When a single Fe adatom on Au(100) is calculated with r2SCAN+rVV10 (remark: this method missed its lab check on metal adatoms), the E$_{ad}$, free-atom reference (negative for exothermic adsorption) is -3.787 eV. We ran RPBE on a single Co adatom on Cu(100) with Ge in a quarter of its top layer (remark: the same calculation in r2SCAN+rVV10 missed its lab check on metal adatoms; the adatom is metastable, as it's lower once it enters or rearranges the surface; the added element's arrangement is assumed) and found that its E$_{ad}$, free-atom reference (negative for exothermic adsorption) is -2.563 eV. We ran r2SCAN+rVV10 on an isolated Fe adatom on H-terminated Si(100)-(2×1) (one H per dimer atom) (remark: this method missed its lab check on metal adatoms; the adatom is metastable, as it's lower once it enters or rearranges the surface; it lies within the top layers, so is no ordinary adatom) and found that its E$_{ad}$, free-atom reference (negative for exothermic adsorption) is -2.852 eV. When an isolated Nb adatom on Ta(100) is calculated with GGA-PBEsol (remark: the same calculation in r2SCAN+rVV10 missed its lab check on metal adatoms), the E$_{ad}$, free-atom reference (negative for exothermic adsorption) is -7.111 eV.